{"compound": "MoGa3", "space_group": "Pm-3m", "method": "WC", "magnetization M [Bohr magnetons per atom]": 0.26}
{"compound": "PtPd3Fe4", "space_group": "#21", "method": "PBEsol", "magnetization M [Bohr magnetons per atom]": 1.63}
{"compound": "CoMnSe2", "space_group": "#115", "method": "optB86b-vdW", "remark": "doubtful", "magnetization M [Bohr magnetons per atom]": 0.27}
{"compound": "IrCo2Al2Ga", "space_group": "I4/mmm", "method": "PBEsol", "magnetization M [Bohr magnetons per atom]": 0.05}
{"compound": "V2CuTe4", "space_group": "#12", "method": "r²SCAN", "magnetization M [Bohr magnetons per atom]": 0.55}
{"compound": "Ni4PtMn", "space_group": "#65", "system": "-0.75% uniaxial deformation along [100]", "method": "HSE12s", "magnetization M [Bohr magnetons per atom]": 1.44}
{"compound": "Sr5EuMg2Ag4", "space_group": "I4/mmm", "method": "rMS-RPBEl", "magnetization M [Bohr magnetons per atom]": 0.63}
{"compound": "In3Co2", "space_group": "#164", "method": "PBEsol", "magnetization M [Bohr magnetons per atom]": 0.13}
{"compound": "InCo7", "space_group": "#225", "method": "LDA", "magnetization M [Bohr magnetons per atom]": 1.15}
{"compound": "CoZn3N", "space_group": "#123", "system": "+2% uniaxial deformation along [001]", "method": "SCAN+rVV10", "magnetization M [Bohr magnetons per atom]": 0.17}
{"compound": "ordered FeAl0.5Ga1.5O4", "space_group": "#166", "method": "AM05+SOC", "remark": "not the ground state", "magnetization M [Bohr magnetons per atom]": 0.57}
{"compound": "WVO4", "space_group": "Imm2", "method": "optB86b-vdW", "magnetization M [Bohr magnetons per atom]": 0.34}